Simulation summary

| Compound | Symmetry | Functional | Net magnetic moment [μB/atom] |
|---|---|---|---|
| HgBeSe2 | I-42d | r2SCAN meta-GGA | 0.00 |
| Lu12OsTa3O28 (lutetium osmium tantalum oxide) | C2 | r2SCAN meta-GGA | 0.00 |
| La-Th compound LaTh31 | Pm-3m | r2SCAN meta-GGA | 0.00 |
| Li-Au-Ga compound LiAu3Ga3 | R3m | r2SCAN meta-GGA | 0.00 |